Calculated properties

[PET-MAD-S 1.6 (machine-learned potential)] Hf2ZrRh (P4/mmm): arithmetic mean of the Voigt and Reuss shear moduli = 43.83 GPa, Young's modulus E in the Hill approximation = 115.4 GPa, c11 = 164.0 GPa, c12 = 93.89 GPa, c13 = 80.63 GPa, c33 = 122.4 GPa
[PET-OMAD-S+D3(BJ) (machine-learned potential)] LaH2I (R-3m): arithmetic mean of the Voigt and Reuss shear moduli = 24.04 GPa, Young's modulus E in the Hill approximation = 61.57 GPa, c11 = 122.3 GPa, c12 = 55.96 GPa, c13 = 14.96 GPa, c33 = 55.47 GPa
[DFT (PBEsol)] AgGa4AlS8 (P-42m): arithmetic mean of the Voigt and Reuss shear moduli = 22.90 GPa, Young's modulus E in the Hill approximation = 58.30 GPa, c11 = 71.21 GPa, c12 = 46.15 GPa, c13 = 27.42 GPa
[MACE-MPA-0 (machine-learned potential)] Y2AuZn (P4/mmm): arithmetic mean of the Voigt and Reuss shear moduli = 32.99 GPa, Young's modulus E in the Hill approximation = 85.37 GPa, c11 = 105.8 GPa, c12 = 52.27 GPa, c13 = 50.30 GPa, c33 = 103.7 GPa
[DFT (PBEsol)] ordered Ba0.5Ca0.5AuAs0.75P0.25 (Cm): arithmetic mean of the Voigt and Reuss shear moduli = 35.66 GPa, Young's modulus E in the Hill approximation = 90.61 GPa, ω_max(Γ) of the simulation cell = 270.2 cm-1, mixing enthalpy with respect to P-3m1 BaCaAu2As2 and P-3m1 BaCaAu2P2 = 2.242 meV/atom, polycrystalline Poisson's ratio ν (Hill average) = 0.270, longitudinal wave speed cL in a polycrystal = 3.713 km/s
[MACE-MPA-0 (machine-learned potential)] ScV3O6 (R3): arithmetic mean of the Voigt and Reuss shear moduli = 68.50 GPa, Young's modulus E in the Hill approximation = 183.5 GPa, ω_max(Γ) of the simulation cell = 681.3 cm-1, mixing enthalpy with respect to R-3c V2O3 and R-3c Sc2O3 = 9.306 meV/atom, polycrystalline Poisson's ratio ν (Hill average) = 0.339, longitudinal wave speed cL in a polycrystal = 7.958 km/s
[DFT (PBEsol)] Cs2ThCl4I2 (C2/m): arithmetic mean of the Voigt and Reuss shear moduli = 3.86 GPa, Young's modulus E in the Hill approximation = 10.25 GPa, ω_max(Γ) of the simulation cell = 283.3 cm-1, polycrystalline Poisson's ratio ν (Hill average) = 0.329, longitudinal wave speed cL in a polycrystal = 1.870 km/s, polycrystalline transverse sound velocity = 0.945 km/s
[PET-OMat-S (machine-learned potential)] Li2RbPSe3S (Cm): arithmetic mean of the Voigt and Reuss shear moduli = 11.82 GPa, Young's modulus E in the Hill approximation = 30.38 GPa, ω_max(Γ) of the simulation cell = 497.9 cm-1, mixing enthalpy with respect to I-42m Li2RbPS4 and I-42m Li2RbPSe4 = 2.674 meV/atom, polycrystalline Poisson's ratio ν (Hill average) = 0.285, longitudinal wave speed cL in a polycrystal = 3.496 km/s